Compound & Space group & Case & Theory & Remark & Result \\
\hline
La5YIn6(001) slab & Immm & 8.2-Å-thick slab & MS-PBEl & - & density of states N(E) averaged over approximately E_F ± 0.2 eV 1.106 states/eV per atom \\
Y2ScRh3 & - & (010)-oriented film, roughly 14 Å in thickness, a {110} face of the cubic parent, outermost rhodium substituted with iridium & BEEF-vdW & - & density of states N(E) averaged over approximately E_F ± 0.2 eV 0.557 states/eV per atom \\
Fe4Ni & R-3m & (0001) surface, 10.0 Å film & DFT (PBEsol) & doubtful & density of states N(E) averaged over approximately E_F ± 0.2 eV 1.473 states/eV per atom; spin polarization P close to the Fermi level -8.84 %; largest local spin magnetic moment μ_spin 1.453 μ_B \\
Fe5Zn(010) slab & Cmmm & 11.8-Å-thick slab & DFT (PBEsol) & - & density of states N(E) averaged over approximately E_F ± 0.2 eV 1.011 states/eV per atom; spin polarization P close to the Fermi level -22.78 %; largest local spin magnetic moment μ_spin 2.589 μ_B \\